Simulation summary

r2SCAN molecular dynamics run on fluorinated Al2O3(1-102) (α phase) with 8.2 terminal and 8.2 bridging F atoms/nm², recoil ejection of AlF from the surface, centre-of-mass kick of 15.79 eV on AlF along the outward normal, anchored by 3 Al-O and 2 Al-F bonds, Al lying 1.57 Å under the highest atom, 1.22 nm² cell, 0 K, one trajectory finished: magnetic moment within the AlF's atomic spheres (at 6.67 fs) = 0.00 μB, magnetic moment within the AlF's atomic spheres (at 13.58 fs) = 0.00 μB, magnetic moment within the AlF's atomic spheres (at 21.04 fs) = 0.00 μB, magnetic moment within the AlF's atomic spheres (at 28.03 fs) = 0.00 μB, magnetic moment within the AlF's atomic spheres (at 37.32 fs) = 0.00 μB, magnetic moment within the AlF's atomic spheres (at 47.78 fs) = 0.26 μB